r2SCAN meta-GGA predicts that VSn3O8 (#71) (remark: doubtful) has a harmonic mean of the directional hole effective masses of 3.151 m₀.

HSE06@PBE gives the (001) facet of cotunnite PbF2 (7.8 Å film) an electron affinity χ of 2.00 eV.

DFT (PBE) predicts that the (010) facet of ottemannite Sn2S3 (5.7 Å film) (remark: doubtful: it includes the strain energy of another functional's geometry) has a surface energy per unit area of 0.49 J/m².

DFT (PBEsol) gives the (100) facet of NiCu6 (#12) (4.1 Å film) a D(E) averaged from about 0.2 eV below to about 0.2 eV above EF of 0.473 states/eV per atom.